Computed values

transition-state theory on rev-vdW-DF2//r2SCAN+rVV10 gives the reaction HfCl3* → HfCl2* + Cl* (further dissociation; following HfCl4 → HfCl3* + Cl*; the grafted Hf is bonded to three O of the surface) on non-crystalline InGaZnO₄ with an adsorbate-free surface (calculated in a cell of 1.16 square nanometers) (remark: not checked against measurements; one patch of a glass that a learned potential made; other bonds change too) a lg(k/s⁻¹) for passage through the transition state at 100 °C of 7.2, a lg(k/s⁻¹) for passage through the transition state at 200 °C of 8.2, a lg(k/s⁻¹) for passage through the transition state at 300 °C of 8.8 and a lg(k/s⁻¹) for passage through the transition state at 400 °C of 9.2.
rev-vdW-DF2//r2SCAN+rVV10 predicts that the reaction [C2H3O2]* + Ru(tmm)(CO)3 → [C2H3O2]Ru(tmm)(CO)2* + CO (Ru(tmm)(CO)3 = tricarbonyl(trimethylenemethane)ruthenium) at a full inhibitor layer of acetic acid (bound by AcOH + OH* → C2H3O2* + H2O; 3.4 per nm²), less one molecule per cell, on non-crystalline SiO₂ with 4.1 surface OH groups per square nanometer (cell footprint 1.45 nm²) (remark: not checked against measurements; an unconfirmed saddle; one patch of a glass that a learned potential made; the slab has a lower form) has a transition-state energy relative to the separated reactants of 1.33 eV and a transition-state energy relative to the adsorbed state of 1.86 eV.